Simulation summary

PBEsol+DMFT predicts that a neutral Nb vacancy defect in Ta2Nb2VN5 (space group P-6m2) (40-atom cell) has a largest lasting moment of a d shell in the paramagnet of 0.159 μB and a largest instantaneous moment of a d shell of 1.696 μB.

r²SCAN+rVV10 predicts that the (001) surface of LuPO4 (space group I41/a) (13.7 Å film) has a surface energy of 1.1 J/m².

GGA-PBEsol predicts that a Ge dopant on a B site in BaB2VO6 (space group R-3) (1 in 8) has a density of states within about 0.4 eV of the Fermi level of 0.326 states/eV per atom, a spin polarisation near the Fermi level of 99.63 %, a net spin moment of the cell of 5 μB and a largest spin moment on one atom of 1.204 μB.

SCAN+rVV10 gives a neutral N vacancy defect (site 3 of 3) in B3N2P (space group C222) (24-atom cell) (remark: doubtful) a calculated widest gap near the Fermi level of 0.367 eV.

r²SCAN+D3(BJ)-ATM gives the (110) surface of Zr2TiCu (space group P4/mmm) (8.7 Å film) a surface energy of 1.9 J/m².

r²SCAN+SOC gives neutral antisite Nb on the Ta sublattice in HfTaNb (space group P3m1) (27-atom cell) a density of states within about 0.4 eV of the Fermi level of 1.231 states/eV per atom.

HSE12s predicts that BeZnTe2 (11-20) (space group P3m1) (10.3 Å film) has an ionization potential of 5.8 eV.

GAM predicts that a (11-20) film of PdNi (about 8 Å thick, with Fe for the outermost Pd) has a work function of 3.9 eV.

r²SCAN+SOC gives a neutral Zn-on-Mg antisite (next to 8 Au and 4 Zn) in Mg2PdAu4Zn (space group P4/mmm) (32-atom cell) a density of states within about 0.4 eV of the Fermi level of 0.293 states/eV per atom.

GGA-PBEsol predicts that a neutral Be vacancy defect (12-fold site) in Be12W (space group I4/mmm) (52-atom cell, W-rich) has a defect formation energy of 1.6 eV.

PET-OMAD-S+D3(BJ) (machine-learned potential) gives a P dopant on a N site (next to 2 Al, 1 Ga and 3 Sc) in Sc2Ga3AlN6 (space group C2/m) (1 in 18) a substitution energy of 4.1 eV.

HSE predicts that ScAgTe2O8 (010) (space group Cmmm) (3.6 Å film) has a calculated smallest direct gap of 1.347 eV.

N12-SX predicts that KBaHgSb (110) (space group F-43m) (8.7 Å film) has an ionization potential of 3.0 eV.

GGA-PBEsol gives a neutral N interstitial in CaCu4In (space group F-43m) (24-atom cell, from the pure elements) a defect formation energy of 1.0 eV.

GGA-PBEsol predicts that Sr4Al5Ga (space group Amm2) has a bulk modulus of 37 GPa.

vdW-DF3-opt1 predicts that Pb4CdS5 (100) (space group Immm) (8.2 Å film) has an ionization potential of 4.9 eV.

GGA-PBEsol gives Al2SiGeO6 (space group P31m) an energy of formation of -2.6 eV per atom.

vdW-DF2 gives Ta8Zn (110) (space group I4/mmm) (13.6 Å film) (remark: doubtful: it includes the strain energy of another functional's geometry) a surface energy of 2.1 J/m².

GGA-PBEsol gives Fe substituting for Mn in CaMnF6 (space group Fm-3m) (1 in 4) (remark: doubtful) a calculated widest gap near the Fermi level of 1.234 eV.

r²SCAN gives a (110) film of GaN (about 8 Å thick, with In for the outermost Ga) a density of states within about 0.2 eV of the Fermi level of 0.114 states/eV per atom.

GGA-PBEsol gives an Au dopant on an Ir site in L12 TaIr3 (space group Pm-3m) (1 in 24) a lattice constant a of 3.890 Å, a mean distance from the doped site to its 12 nearest neighbours of 2.782 Å and a change in volume per atom of 0.541 %.

r²SCAN predicts that a Na dopant on a K site in KTO (KTaO3) (space group Pm-3m) (1 in 8) has a lattice constant a of 3.984 Å, a mean distance from the doped site to its 12 nearest neighbours of 2.798 Å and a change in volume per atom of -0.429 %.

rVV10 predicts that CdMn2Br6 (space group P-31m) has a lowest optical phonon at the zone centre (negative if imaginary) of 41.07 cm⁻¹.

BLYP gives a Mg dopant on an Al site (site 1 of 4) in Al7P6As (space group Imm2) (1 in 14) (remark: doubtful: it includes the strain energy of another functional's geometry) a substitution energy of 1.3 eV.

r²SCAN+D3(BJ)+SOC gives the (10-10) surface of ZrV2 (space group P63/mmc) (13.4 Å film) a density of states within about 0.2 eV of the Fermi level of 1.483 states/eV per atom.

optB88-vdW gives Fe substituting for Pt (site 2 of 4) in PtSeTe (space group P3m1) (25% Fe) a density of states within about 0.4 eV of the Fermi level of 0.592 states/eV per atom, a spin polarisation near the Fermi level of -20.28 %, a net spin moment of the cell of 2.502 μB and a largest spin moment on one atom of 2.403 μB.

r²SCAN gives a neutral Sc vacancy in Y2ScGa6 (space group P-31m) (54-atom cell, from the pure elements) (remark: doubtful: it includes the strain energy of another functional's geometry) a defect formation energy of 2.6 eV.

rVV10 predicts that a Br dopant on a Cl site (2-fold site) in H4CdCN2OCl2 (space group P-1) (1 in 8) (remark: doubtful: the cell isn't fully relaxed) has a substitution energy of 0.3 eV.

v2-sregTM gives Ni2AuIn2 (space group P3m1) a density of states within about 0.4 eV of the Fermi level of 0.564 states/eV per atom.

r²SCAN predicts that ferric vanadate-IV (001) (4.8 Å film) (remark: not the ground state) has a largest spin moment on one atom of 3.971 μB.

r²SCAN gives a neutral Ba vacancy defect in Ba2Ir3AgSn4 (space group P-4m2) (30-atom cell, from the pure elements) a defect formation energy of 3.7 eV.

HSE gives ScAgSn (space group P6_3mc) a density of states within about 0.2 eV of the Fermi level of 0.141 states/eV per atom.